Simulation summary

* Fe4NiZnO8 in R3m: r2SCAN+U electrons per atom (filled shells, O 2p) 5.2, band centre from the valence band top (filled shells, O 2p) -3.32 eV
* C12H20N4O2 in P-1: r2SCAN+rVV10 electrons per atom (filled shells, C 2p) 2.8, band centre from the valence band top (filled shells, C 2p) -5.76 eV, electrons per atom (filled shells, H 1s) 0.6, band centre from the valence band top (filled shells, H 1s) -5.86 eV, electrons per atom (filled shells, O 2p) 4.5, band centre from the valence band top (filled shells, O 2p) -4.68 eV
* SnGaAg in P4/nmm: r2SCAN electrons per atom (filled shells, Ag 4d) 9.7, band centre from the Fermi level (filled shells, Ag 4d) -5.48 eV, electrons per atom (filled shells, Ga 4s) 1.3, band centre from the Fermi level (filled shells, Ga 4s) -5.89 eV, electrons per atom (filled shells, Ga 4p) 2.0, band centre from the Fermi level (filled shells, Ga 4p) -4.02 eV
* PdCo2Y4 in Cm: r2SCAN electrons per atom (filled shells, Y 4d) 2.0, band centre from the Fermi level (filled shells, Y 4d) -1.71 eV, electrons per atom (filled shells, Co 3d) 7.9, band centre from the Fermi level (filled shells, Co 3d) -1.90 eV, electrons per atom (filled shells, Pd 4d) 9.3, band centre from the Fermi level (filled shells, Pd 4d) -3.56 eV
* Cd4CuNiLa2 in Amm2: r2SCAN electrons per atom (filled shells, Cu 3d) 9.7, band centre from the Fermi level (filled shells, Cu 3d) -3.31 eV, electrons per atom (filled shells, Cd 4d) 9.9, band centre from the Fermi level (filled shells, Cd 4d) -9.06 eV
* Nb5S2 in C2/c: r2SCAN electrons per atom (filled shells, Nb 4d) 4.3, band centre from the Fermi level (filled shells, Nb 4d) -2.47 eV, electrons per atom (filled shells, S 3p) 4.2, band centre from the Fermi level (filled shells, S 3p) -6.73 eV
* Al2IrCr2B2 in Cmmm: r2SCAN electrons per atom (filled shells, Cr 3d) 5.3, band centre from the Fermi level (filled shells, Cr 3d) -2.41 eV, electrons per atom (filled shells, Ir 5d) 8.2, band centre from the Fermi level (filled shells, Ir 5d) -3.87 eV, electrons per atom (filled shells, Al 3p) 2.1, band centre from the Fermi level (filled shells, Al 3p) -4.97 eV
* Ga2AgMg in C2/c: r2SCAN electrons per atom (filled shells, Ag 4d) 9.8, band centre from the Fermi level (filled shells, Ag 4d) -5.77 eV, electrons per atom (filled shells, Ga 4s) 1.3, band centre from the Fermi level (filled shells, Ga 4s) -6.19 eV, electrons per atom (filled shells, Ga 4p) 2.4, band centre from the Fermi level (filled shells, Ga 4p) -3.59 eV
* GaCuSr in P-62m: r2SCAN electrons per atom (filled shells, Cu 3d) 9.8, band centre from the Fermi level (filled shells, Cu 3d) -3.00 eV, electrons per atom (filled shells, Ga 4s) 1.4, band centre from the Fermi level (filled shells, Ga 4s) -5.74 eV, electrons per atom (filled shells, Ga 4p) 2.7, band centre from the Fermi level (filled shells, Ga 4p) -2.11 eV
* In16Mg13 in I-43m: r2SCAN electrons per atom (filled shells, In 5s) 1.4, band centre from the Fermi level (filled shells, In 5s) -5.29 eV, electrons per atom (filled shells, In 5p) 2.5, band centre from the Fermi level (filled shells, In 5p) -3.24 eV
* SnAgCaTe3 in P21/m: r2SCAN+rVV10 electrons per atom (filled shells, Ag 4d) 9.9, band centre from the Fermi level (filled shells, Ag 4d) -4.45 eV, electrons per atom (filled shells, Sn 5s) 1.7, band centre from the Fermi level (filled shells, Sn 5s) -6.37 eV, electrons per atom (filled shells, Sn 5p) 2.0, electrons per atom (filled shells, Te 5s) 1.8
* Zn2AgMgCa in Imm2: r2SCAN electrons per atom (filled shells, Ag 4d) 9.9, band centre from the Fermi level (filled shells, Ag 4d) -5.29 eV, electrons per atom (filled shells, Zn 3d) 10, band centre from the Fermi level (filled shells, Zn 3d) -7.46 eV
* RhSbS3 in Pnma: r2SCAN electrons per atom (filled shells, Rh 4d) 7.8, band centre from the valence band top (filled shells, Rh 4d) -2.78 eV, electrons per atom (filled shells, Sb 5s) 1.8, band centre from the valence band top (filled shells, Sb 5s) -8.71 eV, electrons per atom (filled shells, Sb 5p) 2.4, electrons per atom (filled shells, S 3p) 4.5
* VKRbSeS2 in C2/m: r2SCAN+rVV10 electrons per atom (filled shells, Rb 4p) 6.0, band centre from the valence band top (filled shells, Rb 4p) -11.12 eV, electrons per atom (filled shells, K 3p) 6.0, band centre from the valence band top (filled shells, K 3p) -13.93 eV, electrons per atom (filled shells, V 3d) 3.8, band centre from the valence band top (filled shells, V 3d) -2.58 eV
* Au2SnTe in P21/m: r2SCAN+rVV10 electrons per atom (filled shells, Te 5s) 1.9, band centre from the Fermi level (filled shells, Te 5s) -11.87 eV, electrons per atom (filled shells, Te 5p) 4.3, band centre from the Fermi level (filled shells, Te 5p) -3.71 eV
* AuTl2Cl4 in P4/mmm: r2SCAN+rVV10 electrons per atom (filled shells, Tl 6s) 2.0, band centre from the valence band top (filled shells, Tl 6s) -3.75 eV, electrons per atom (filled shells, Tl 6p) 0.8, electrons per atom (filled shells, Au 5d) 9.3, band centre from the valence band top (filled shells, Au 5d) -3.81 eV, electrons per atom (filled shells, Cl 3p) 5.4
* RbMnF4·H2O in C2/c: r2SCAN+U electrons per atom (filled shells, Rb 4p) 6.0, band centre from the valence band top (filled shells, Rb 4p) -8.67 eV, electrons per atom (filled shells, Mn 3d) 4.8, band centre from the valence band top (filled shells, Mn 3d) -3.57 eV, electrons per atom (filled shells, O 2p) 5.0, band centre from the valence band top (filled shells, O 2p) -4.32 eV
* zavaritskite (BiOF): r2SCAN electrons per atom (filled shells, Bi 6s) 1.8, band centre from the valence band top (filled shells, Bi 6s) -7.80 eV, electrons per atom (filled shells, Bi 6p) 1.2, band centre from the valence band top (filled shells, Bi 6p) -3.38 eV, electrons per atom (filled shells, O 2p) 5.0, band centre from the valence band top (filled shells, O 2p) -2.45 eV
* ordered ZnSn0.5Si0.5As2 in I-42m: r2SCAN electrons per atom (filled shells, Zn 3d) 10, band centre from the valence band top (filled shells, Zn 3d) -7.01 eV, electrons per atom (filled shells, Sn 5s) 1.3, band centre from the valence band top (filled shells, Sn 5s) -8.06 eV, electrons per atom (filled shells, Sn 5p) 2.2, electrons per atom (filled shells, Si 3p) 2.4
* Ni6CaSb4 in P-6m2: r2SCAN electrons per atom (filled shells, Ni 3d) 9.0, band centre from the Fermi level (filled shells, Ni 3d) -1.95 eV, electrons per atom (filled shells, Sb 5s) 1.6, band centre from the Fermi level (filled shells, Sb 5s) -10.47 eV, electrons per atom (filled shells, Sb 5p) 3.8, band centre from the Fermi level (filled shells, Sb 5p) -4.25 eV
* Ga5FeSc3 in Amm2: r2SCAN electrons per atom (filled shells, Sc 3d) 1.9, band centre from the Fermi level (filled shells, Sc 3d) -1.81 eV, electrons per atom (filled shells, Fe 3d) 6.8, band centre from the Fermi level (filled shells, Fe 3d) -2.24 eV, electrons per atom (filled shells, Ga 4s) 1.1, band centre from the Fermi level (filled shells, Ga 4s) -6.94 eV
* MoEuO4Cl in P-1: r2SCAN electrons per atom (filled shells, O 2p) 4.7, band centre from the valence band top (filled shells, O 2p) -2.57 eV, electrons per atom (filled shells, Cl 3p) 5.4, band centre from the valence band top (filled shells, Cl 3p) -0.99 eV
* Y2TeO6 in P21/c: r2SCAN electrons per atom (filled shells, Y 4d) 1.1, band centre from the valence band top (filled shells, Y 4d) -2.47 eV, electrons per atom (filled shells, Te 5s) 0.7, band centre from the valence band top (filled shells, Te 5s) -8.68 eV, electrons per atom (filled shells, Te 5p) 1.2, band centre from the valence band top (filled shells, Te 5p) -4.93 eV
* Sc2O3 in R-3c: r2SCAN electrons per atom (filled shells, Sc 3d) 1.2, band centre from the valence band top (filled shells, Sc 3d) -2.11 eV, electrons per atom (filled shells, O 2p) 5.0, band centre from the valence band top (filled shells, O 2p) -1.56 eV
* Ba3GeN in C2/m: r2SCAN+rVV10 electrons per atom (filled shells, N 2p) 4.7, band centre from the valence band top (filled shells, N 2p) -1.99 eV
* RuY6Te2 in P-62m: r2SCAN+rVV10 electrons per atom (filled shells, Y 4d) 2.1, band centre from the Fermi level (filled shells, Y 4d) -1.71 eV, electrons per atom (filled shells, Ru 4d) 7.5, band centre from the Fermi level (filled shells, Ru 4d) -2.14 eV, electrons per atom (filled shells, Te 5s) 1.6, band centre from the Fermi level (filled shells, Te 5s) -12.55 eV
* C20H24N6NiO4 in P-1: r2SCAN+rVV10 electrons per atom (filled shells, C 2p) 2.7, band centre from the valence band top (filled shells, C 2p) -5.40 eV, electrons per atom (filled shells, O 2p) 4.5, band centre from the valence band top (filled shells, O 2p) -4.66 eV
* SnNi2S3 in P-3m1: r2SCAN electrons per atom (filled shells, Ni 3d) 8.6, band centre from the Fermi level (filled shells, Ni 3d) -2.58 eV, electrons per atom (filled shells, Sn 5s) 1.8, band centre from the Fermi level (filled shells, Sn 5s) -6.67 eV, electrons per atom (filled shells, Sn 5p) 1.9, electrons per atom (filled shells, S 3p) 4.6
* InCu2F6 in P-1: r2SCAN+U electrons per atom (filled shells, F 2p) 5.6, band centre from the valence band top (filled shells, F 2p) -5.73 eV
* NaRb2AsCl6 in I4/m: r2SCAN+rVV10 electrons per atom (filled shells, Rb 4p) 6.0, band centre from the valence band top (filled shells, Rb 4p) -9.21 eV, electrons per atom (filled shells, As 4s) 2.0, band centre from the valence band top (filled shells, As 4s) -8.93 eV, electrons per atom (filled shells, As 4p) 2.2, electrons per atom (filled shells, Cl 3p) 5.6
* GaRuMg in Pmmm: r2SCAN electrons per atom (filled shells, Ru 4d) 7.7, band centre from the Fermi level (filled shells, Ru 4d) -2.15 eV, electrons per atom (filled shells, Ga 4s) 1.2, band centre from the Fermi level (filled shells, Ga 4s) -6.61 eV, electrons per atom (filled shells, Ga 4p) 2.3, band centre from the Fermi level (filled shells, Ga 4p) -3.08 eV
* Zn2NiMg in I4/mmm: r2SCAN electrons per atom (filled shells, Ni 3d) 9.1, band centre from the Fermi level (filled shells, Ni 3d) -1.70 eV, electrons per atom (filled shells, Zn 3d) 10, band centre from the Fermi level (filled shells, Zn 3d) -7.65 eV